Calculated properties

crystal & symmetry & system & theory & remark & result \\
\hline
Ba2ScTiO6 & Fm-3m & - & OFR2 & doubtful & volume per atom 13.4 Å3/atom \\
Zr2TiIr2In3 & Amm2 & (010) surface, 12.9 Å film & MACE-MPA-0 (machine-learned potential) & - & specific surface energy 1.56 J/m2 \\
HfZrNb2Si2 (100) & I4mm & film 7.6 angstroms in thickness & DFT-PBEsol & - & density of states within about 0.2 eV of the Fermi energy 1.146 states/eV per atom \\
Ca3GeN3 & R-3 & neutral Ca vacancy, 28-atom simulation cell, with respect to the elemental phases & DFT (LDA) & doubtful: it includes the strain energy of another functional's geometry & energy of formation 3.87 eV \\
Hf2TaS4Se2 & P-3m1 & Te incorporated on the S sublattice (site 1 of 2), doped with 25% tellurium & HSE06+D3(BJ) & - & density of states within about 0.4 eV of the Fermi energy 0.280 states/eV per atom \\
Ba2YPdO6 & Fm-3m & - & DFT-HSE06 & - & density of states within about 0.4 eV of the Fermi energy 0.710 states/eV per atom \\
AgAlSTe & Cc & - & DFT-PBEsol & doubtful & static dielectric constant 10.0 \\
PbCd2Te3 & P1 & neutral Pb-on-Cd antisite defect (site 1 of 4), 36-atom simulation cell, with respect to the elemental phases & SevenNet-0 (machine-learned potential) & - & energy of formation 0.24 eV \\